Ag2 Br1 H1 (P4/nmm) was studied in PBE+D3, where its reciprocal of the direction-averaged inverse hole effective mass equals 0.339 m_e.

Within rSCAN, ordered Sn$_{1.5}$Ge$_{0.5}$C (P3m1) is found to have an average DOS within approximately ±0.2 eV of the Fermi level of 0.144 states/eV per atom.